Computed values

α-cristobalite SiO2(101) with 4.9 single silanols per nm², band of the bend of OH bonded to Si (the 2nd highest in wavenumber of 3 such; one mode per cell) at the reacting site after the step O-H* + RuCpEt(CO)2 → O-Ru(C5H5)(CO)2* + C2H6, 1.6 nm² cell by r2SCAN+rVV10 (remark: not checked against measurements; the product may have lower forms) → infrared intensity (per cell, field normal to the surface) 9.3 km/mol
interstitial Si in amorphous Hf₄₁Si₁₁N₄₈, relaxed from the largest voids, mean over sites by RPBE on r2SCAN geometries (remark: the same calculation in r2SCAN missed its lab check; a learned potential made the glass; other atoms move most in some hops; single hops understate the barrier to diffusion) → barrier of the easiest single hop 0.84 eV, solution energy at the easiest hop's saddle (against bulk Si) 1.78 eV
monoclinic HfO2 [P21/c], C on O's site next to La on Hf's site, on the O site with 4 Hf neighbours at a mean 2.20 Å, net spin 1 μB at charge 0 and 0 μB at charge -1 by r²SCAN (remark: the host also self-traps holes; such values missed their lab check) → emission width at 0 K (hole capture at charge -1) 0.50 eV
polar o-ZrO₂ co-doped with cation-site Y (3.12%) and anion-site H (1.56%), stress-free, one quasi-random Zr31YO63H cell, single domain, axis 1 the long one and 3 along the polarization as counted from fluorite by r²SCAN (remark: not checked against measurements) → piezoelectric constant e33 -1.42 C/m², piezoelectric constant e31 -1.82 C/m², piezoelectric constant e32 -1.84 C/m², piezoelectric constant e15 -0.28 C/m², piezoelectric constant e24 0.71 C/m²
(CH₃)₃CNH₂(ad) → CH₃C(CH₂)(CH₃)NH₂(ad) + H(ad) on Mo(110) with toluene precoverage 1.1 nm⁻², 1.75 nm² cell by optB88-vdW//rev-vdW-DF2 (remark: the same calculation in rev-vdW-DF2 missed its lab check on clean surfaces' barriers) → activation barrier from the adsorbed reactant 0.76 eV
non-crystalline In–Ga–Zn oxide with [In]:[Ga]:[Zn] = 10:1:1, In atom (bonded to 6 O; 2.69 Å from the defect) at interstitial H (charge +1; as a hydroxyl; nearest metals Zn at 2.5 Å, In at 2.7 Å, In at 2.8 Å, In at 2.8 Å and In at 3.4 Å) by LAK on r2SCAN geometries (remark: such values missed their lab check, which had only other elements; a learned potential made the glass) → quadrupole coupling C_Q of ¹¹⁵In -354 MHz
SiMe3Cl adsorbed on bare Si(111), with adatoms and rest atoms (2×2), coverage 0.65 per nm², intact by HSE06-D3//r2SCAN+rVV10 (remark: the same calculation in r2SCAN+rVV10 missed its lab check; at best metastable, as a reacted form is lower in r2SCAN+rVV10) → adsorption energy (negative if bound) -0.60 eV
CH₃N(CH₃)CH₂CH* → CH₃N(CH₃)CHCH* + H* on Co/Si-terminated CoSi₂(110) by rev-vdW-DF2 (remark: this method missed its lab check) → activation barrier from the adsorbed reactant 0.75 eV
non-crystalline In–Ga–Zn oxide with [In]:[Ga]:[Zn] = 1:1:2, Ga atom (bonded to 4 O and 1 H; to 4 O without the defect; 1.74 Å from the defect) at interstitial H (charge -1; as H on metal; nearest metals Zn at 1.7 Å, Ga at 1.7 Å, Zn at 2.6 Å, Ga at 3.2 Å and In at 3.3 Å) by r²SCAN (remark: not checked against measurements; a learned potential made the glass; usually not the lowest form at this charge; includes a lasting rearrangement of the glass; without the cell's charged background, about 0.2 eV higher per unit of positive charge; with the core hole its sign may differ) → initial-state Ga 1s binding-energy shift (relative to its element's mean in the defect-free film) -0.20 eV, initial-state Ga 1s binding-energy shift (relative to the same atom without the defect) -0.13 eV
CH₃OH on Ru(10-15) with 2.2 TMM nm⁻² preadsorbed, 1.35 nm² cell, tmm: trimethylenemethane by rev-vdW-DF2 (remark: the layer rearranges into a lower form than its reference; the layer has a lower arrangement that the search missed; the search may have missed a lower arrangement of the layer) → net Bader charge on the adsorbate -0.03 e, work function change on adsorption -0.24 eV, highest harmonic wavenumber of the adsorbate 3141 cm-1
H loss from SiH₂I₂* to give SiHI₂* and H* on the Si-terminated (112) facet of tetragonal-phase WSi₂ already carrying 12.9 O adatoms per nm², 1.24 nm² cell by harmonic transition-state theory on rev-vdW-DF2 (remark: this method missed its lab check on clean surfaces' barriers; the surface itself rearranges; it may split as it lands; may include a further rebuilding of the surface) → log10 of the forward rate constant in s⁻¹ (200 °C) -0.5, log10 of the forward rate constant in s⁻¹ (300 °C) 1.8, log10 of the forward rate constant in s⁻¹ (400 °C) 3.4
the product complex of the gas-phase ligand exchange Cu(acac)2 + BCl3 → Cu(acac)Cl + BCl2OC(CH3)(CHC(CH3)(O)), doublet; acac: acetylacetonate by PBE0-D3(BJ)//ωB97X-D3(BJ) (remark: not checked against measurements) → enthalpy at 298 K relative to the separated reactants -133.1 kJ/mol
non-crystalline In–Ga–Zn oxide with [In]:[Ga]:[Zn] = 1:3:6, O atom (bonded to 1 Ga and 2 Zn; 3.99 Å from the defect) at interstitial H (charge +1; as a hydroxyl; nearest metals Zn at 2.4 Å, Zn at 2.4 Å, Zn at 2.6 Å, Ga at 2.8 Å and Zn at 2.8 Å) by r²SCAN (remark: such values missed their lab check; a learned potential made the glass; includes a lasting rearrangement of the glass; the sign means little, as η is near 1) → quadrupole coupling C_Q of ¹⁷O 4.37 MHz, field-gradient asymmetry η 0.96
the first transition state in the aqueous oxidation of the Si-H bond of SiH3-H by H2O2 with F⁻, 3 further explicit waters, etchant at 1 mol/L, its parts already together, multistep oxidation; at this point: Si-O forms and 2 H transfers by ωB97M-V/SMD//B3LYP-D4 → Si-H Wiberg bond order (bond to the leaving group) 0.93, intrinsic atomic orbital charge on the central Si 0.62 e, intrinsic atomic orbital charge on the leaving H -0.18 e, Si-O Wiberg bond order (forming bond) 0.19
gallium arsenide (GaAs), interstitial tungsten atom, charge +2, spin 1, about C3v symmetry, nucleus: Ga with 4 As at 2.44 to 2.50 Å, 4.69 Å from the atom with the most spin, mean of 3 alike by HSE06 (remark: the isotropic part lacks core polarization) → principal ⁶⁹Ga hyperfine value (smallest in size) -8.23 MHz, principal ⁶⁹Ga hyperfine value (middle in size) -8.59 MHz, principal ⁶⁹Ga hyperfine value (largest in size) -9.90 MHz
amorphous-phase Ru₃₆Mo₅₄N₁₀, melt-quenched by LDA on PBEsol geometries (remark: a learned potential made the glass) → density of states at the Fermi level 0.82 states/(eV atom)